crystal & case & method & shortest Ir_ads–Ir_surf distance [Å] \\
\hline
adsorbed Ir atom on N-covered Ir(111) (N coverage 3.9 nm⁻²) & slab cell with a surface area of 1.03 nm² & rev-vdW-DF2 & 2.57 \\